Computed values

According to DFT (PBEsol), layered hexagonal (held flat) ZnO with Li on 16.7% of the cation sites and Al on 16.7% of the cation sites (stress-free, one quasi-random Zn32Li8Al8O48 cell) (remark: not checked against measurements) has an energy relative to the wurtzite phase of 71.7 meV per formula unit.

At the DFT (PBEsol) level, B-Lu co-doped h-BN-like AlN (16.7% B, 16.7% Lu of cation sites), constrained to be planar (relaxed lattice parameters and positions (zero stress), one Al₃₂B₈Lu₈N₄₈ SQS, no configurational averaging) (remark: not checked against measurements) shows an energy relative to the wurtzite phase of 208.3 meV per formula unit.

According to DFT-LDA, layered hexagonal (held flat) BeO (stress-free) (remark: not checked against measurements) has an energy relative to the wurtzite phase of 335.1 meV per formula unit.

At the DFT (PBEsol) level, sphalerite-type AlN with In and La occupying 4.17% and 4.17% of the cation sublattice, respectively (relaxed lattice parameters and positions (zero stress), one Al₄₄In₂La₂N₄₈ SQS, no configurational averaging) (remark: not checked against measurements) shows an energy relative to the wurtzite phase of 38.7 meV per formula unit.